Sr₉In₃O₂ [P-3, trigonal] was studied in r2SCAN-L, where its electronic DOS in a window of about ±0.4 eV centered on the Fermi energy equals 0.808 states/eV per atom.
Y₂Ni₃TlGe₄ [P-4m2, tetragonal] was studied in HSE06, where its electronic DOS in a window of about ±0.4 eV centered on the Fermi energy equals 0.295 states/eV per atom.
Within r2SCAN+D3(BJ), the (010) surface of ScO2 [C2/m] (10.1 Å film) is found to have a surface energy per unit area of 1.8 J/m2.
BaPdTe [Fdd2] was studied in optB88-vdW, where its calculated bandgap equals 0.5 eV.